Simulation summary

According to PET-OMat-S+D3(BJ) (machine-learned potential), monoclinic ZrSiS4 (P2/m) has a bulk modulus of 42 GPa.